DFT (PBE) predicts that Ba2TiSnO6 in Pmm2 (+1% uniaxial strain along [001]) has a longest distance from O to its first shell of neighbours of 2.119 Å and a mean transverse strain of -0.217 %.

PBE+D3(BJ) gives ordered W0.5Mo0.5S2 in No. 187 (at a pressure of 1.5 GPa) a lattice constant a of 3.138 Å, a lattice constant c of 11.89 Å, a density of 6.684 g/cm³ and a mean distance to the nearest neighbour of 2.398 Å.